transition-state theory on ωB97M-V//r²SCAN+rVV10 gives the reaction [C6H6N]* + HfI4 → I* + [C6H6N]HfI3 at a full inhibitor layer of aniline (bound by aniline + OH* → C6H6N* + H2O; 4.2 per nm²), less one molecule per cell, on amorphous HfO2 with 6.7 OH per nm² (1.19 nm² cell, gas at 10 Pa) (remark: not checked against measurements; from a constrained structure, not a true saddle; one patch of a glass that a learned potential made; the constraint may raise the top; with estimated vibrations) an Arrhenius activation energy of the surface reaction starting from the adsorbed state at 250 °C of 0.54 eV, a lg(k/s⁻¹) for the reaction starting from the adsorbed state, 250 °C of 7.1 and a log10 of the reaction probability at 250 °C of -3.0.

ωB97X-D3(BJ) gives gaseous TiClBr⁻ (quartet, anion of: bromochlorotitanium) (remark: a ground state's spin is unsure; the ion may have a lower form) a vibrational wavenumber in the harmonic approximation (mode 1 out of 4, lowest first) of 22 1/cm, a vibrational wavenumber in the harmonic approximation (mode 2 out of 4, lowest first) of 27 1/cm, a vibrational wavenumber in the harmonic approximation (mode 3 out of 4, lowest first) of 198 1/cm and a vibrational wavenumber in the harmonic approximation (mode 4 out of 4, lowest first) of 351 1/cm.